Computed values

| Crystal | System | Functional | Remark | gas-phase electronic contribution to the activation free energy at 25 °C [kJ mol⁻¹] | Continuum solvation contribution to the Gibbs energy of activation at 25 °C [kJ mol⁻¹] | ΔZPVE term in ΔG‡ (25 °C) [kJ mol⁻¹] | Thermal enthalpy correction to ΔG‡ (excluding ZPE) at 25 °C [kJ mol⁻¹] | Entropic contribution (−TΔS‡) to the Gibbs free energy of activation at 25 °C [kJ mol⁻¹] |
|---|---|---|---|---|---|---|---|---|
| water attack on Si(OH)3-F with Si–F bond rupture in aqueous media | 1 extra explicit H2O, pure water, associative mechanism | ωB97M-V/SMD//B3LYP-D4 | this method missed its lab check | 48.3 | -8.1 | 12.8 | -7.1 | 49.6 |
| the aqueous cleavage of the Si-N bond of Si(SiH3)3-NHSiH3 (a cluster model of silicon-rich nitride) by acid hydrolysis with H3O⁺ | 3 further explicit waters, etchant at 1 mol/L, associative path | ωB97M-V/SMD//B3LYP-D4 | this method missed its lab check; rough, as its top isn't a saddle; ωB97M-V's Si-N barriers are far below those from measured etch rates | -39.0 | 18.6 | 9.0 | 3.1 | 48.0 |